First-principles data

## reaction H2O* + O* → 2 OH* on Al/Rh-terminated RhAl(110) precovered with 6.9 Al(CH3) per nm², supercell area of 1.01 nm²
rev-vdW-DF2 results
remark: not checked against measurements; an adsorbed state may be short-lived; the surface itself rearranges; the layer rearranges into a higher form than its reference, and a lower one may exist
energy change of the surface reaction, each species adsorbed on its own: -0.55 eV

## pristine GaN (10-10) facet, O atom (in C4H10AlO; bonded to C and Al, and to Ga of the surface) of reacted AlMe2(OiPr) (split into C4H10AlO (on Ga and N) and CH3 (on Ga)), surface coverage 1.01 nm⁻²
HSE06 ΔSCF on r2SCAN+rVV10 geometries results
remark: not checked against measurements; other products may be lower
O 1s core-level shift with respect to O bound to C and Al in gaseous dimethylaluminum isopropoxide: 0.17 eV

## Ge, In–vacancy pair (In_Ge–v_Ge), most stable configuration of each charge state
DD-r2SCAN results
remark: the spin is unsure
trap level E_t − E_v (2−/−): 0.39 eV
pressure derivative of the (-1/-2) level position above the valence-band maximum: 10 meV/GPa
pressure dependence of the (-1/-2) level depth below E_C, d(E_C − E_T)/dP: 39 meV/GPa

## reaction Ta((CH3)3CN)(N(CH3)2)3* → Ta(CH3C(CH2)(CH3)N)(N(CH3)2)3* + H* on N-terminated ε-TaN(10-11)
rev-vdW-DF2 results
remark: this method missed its lab check
forward activation barrier from the adsorbed reactant: 0.43 eV
E_TS relative to the gas-phase reactant: -3.61 eV

## a bilayer of H-WSeTe (Se-W-Te from the bottom) on H-WSeTe (Te-W-Se from the bottom) in AbA AcA stacking, sites lettered from the bottom, anions in capitals
HSE06-D3(BJ) on r2SCAN+rVV10 geometries results
remark: not checked against measurements; sensitive to the layer spacing, which this method didn't relax
total energy minus that of the AbA BaB stacking sequence: 149.16 meV per unit cell

## tungsten atom replacing nickel at the Σ3 [1-10](112) symmetric tilt grain boundary in NiAl of CsCl type, solute at the Ni site with the most free volume, 1 atom per 0.80 nm²
r2SCAN results
remark: not checked against measurements
energy change on moving the solute from a substitutional site in bulk NiAl to the segregation site: -0.47 eV

## amorphous ZnSnO3, reaction Zn-O + H2 → Zn-H + H-O of one molecule with one Zn-O bond, at one 1.99 Å bond picked as typical, with the attacked Zn bonded to 4 O, and the leaving O to 4 Zn at angles of 90°, 109° and 113° to the bond
PBE0-D3(BJ) on r2SCAN+rVV10 geometries results
remark: a learned potential made the glass; reducing the cations instead may be far more favourable; a higher saddle may lie on the way
calculated zone-centre energy gap of the cell at the reaction's saddle point: 2.69 eV

## hydroxylated monoclinic HfO2 (-111) facet with 2.3 terminal OH and 2.3 μ-OH groups per nm², surface O atom (bonded to 3 Hf, and to Hf of the adsorbate; 1.0 Å below the adsorbate-free surface's top heavy atom) beside the adsorbed product of the step O-H* + O-Hf(OtBu)3* → (O)2Hf(OtBu)2* + tBuOH (earlier: Hf(OtBu)4 binds at O-H and loses OtBu as tBuOH), surface coverage 0.76 nm⁻²
HSE06 ΔSCF on r2SCAN+rVV10 geometries results
remark: its lab check passed, but had no case like this; the product may have lower forms
O 1s BE (vs. E_vac of the adsorbate-free surface, one-point calibration to experiment): 535.39 eV
E_B(O 1s) − E_B(substrate O 1s): 0.19 eV

## zinc blende GeSi, Au interstitial (Au_i), ordered model, q = +1, n_def = 1×10²⁰ cm⁻³, without phonon-carrier scattering
PBEsol (partly with r2SCAN force constants) + T-matrix and Boltzmann transport results
remark: the same calculation in r2SCAN missed its lab check on dopants that give free carriers; the real, disordered material conducts heat much less well; rough, as an atom is too loosely held to be harmonic
average inverse relaxation time for phonon-defect scattering at 0.5 THz: 0.24 ns⁻¹
average inverse relaxation time for phonon-defect scattering at 1 THz: 2.8 ns⁻¹
average inverse relaxation time for phonon-defect scattering at 1.5 THz: 98 ns⁻¹
average inverse relaxation time for phonon-defect scattering at 2 THz: 130 ns⁻¹
average inverse relaxation time for phonon-defect scattering at 3 THz: 88 ns⁻¹
average inverse relaxation time for phonon-defect scattering at 4 THz: 98 ns⁻¹

## corundum (Al2O3), Y-vacancy pair (Y_Al–v_Al), charge 0, spin 1/2, about C1 symmetry, nucleus: O with 3 Al at 1.77 to 1.83 Å, 2.7 Å from the atom with the most spin
HSE06 results
remark: a lower, rearranged state exists
¹⁷O hyperfine coupling (A_xx + A_yy + A_zz)/3: -3.75 MHz
¹⁷O dipolar hyperfine coupling T (A∥ = a_iso + 2T): -4.18 MHz
e²qQ/h for ¹⁷O: 3.88 MHz
η_Q: 0.14
Voronoi atomic spin population ρ: 0.021 electrons
l = 0 projected spin population in the atom's PAW sphere: 0.001 electrons

## Ir(111) surface with a 1/4 ML (2×2) oxygen overlayer in fcc hollow sites, N atom (in C3CoNO4; bonded to O and Co, and to Ir of the surface) of reacted Co(CO)3(NO) (split into C2CoNO3 (on Ir) and CO (on Ir and O)), surface coverage 0.98 nm⁻²
RPBE ΔSCF on r2SCAN+rVV10 geometries results
remark: its lab check passed, but had no case like this; other products may be lower
binding energy of the N 1s photoemission line (zero at the Fermi level, calibrated using one measured line): 400.01 eV

## AlN, Ta atom occupying an Al lattice site (Ta_Al), charge 0, spin 1, about C3v symmetry, nucleus: Al with 4 N at 1.87 to 1.91 Å, 3.31 Å from the atom with the most spin, mean of 3 alike
HSE06 results
remark: the isotropic part lacks core polarization
smallest-magnitude principal value of the ²⁷Al hyperfine tensor: 7.10 MHz
aluminum-27 A-tensor principal value ranked second by magnitude: 7.26 MHz
largest-magnitude principal value of the ²⁷Al hyperfine tensor: 8.97 MHz